Calculated properties

RPBE//r2SCAN+rVV10 gives the reaction SiHCl3(g) → SiCl3* + H* (dissociative adsorption) at the two atoms of one dimer (bare Ge and bare Ge) on bare silicon (001) wafer surface, 2×1 reconstructed (2.36 nm² cell) (remark: not checked against measurements) a reactant adsorption energy (negative if bound) of 0.20 eV and an E_rxn (product vs. separated reactants) of -0.85 eV.